V,N-codoped polar orthorhombic ZrO2 (Pca2₁) with V on 6.25% of cation sites and N on 3.12% of anion sites, stress-free, one quasi-random Zr30V2O62N2 cell, uniform polarization reversal with oxygen crossing the cation planes, through Pbcm; DFT (r2SCAN) (remark: not checked against measurements); transition-state energy for polarization switching, relative to the initial polar state: 136.5 meV per formula unit; E_reversed − E_initial (dopants fixed in place): 0.2 meV per formula unit; spontaneous polarization P_s (half the switched charge along c): 73.8 μC/cm2